formula  symmetry  theory  remark  formation energy from the elements [eV atom⁻¹]
Ti₄Hf₂CN  P3̄m1  r2SCAN+rVV10  doubtful: it includes the strain energy of another functional's geometry  -0.80
K₂Sn₂Si₂O₇  P3̄m1  SevenNet-0 (machine-learned potential)  -  -2.25
ZrTiSi₂  Pmmn  r2SCAN+rVV10  doubtful: it includes the strain energy of another functional's geometry  -0.58
ZrNbTi2O8  C222  DFT-PBE  -  -3.02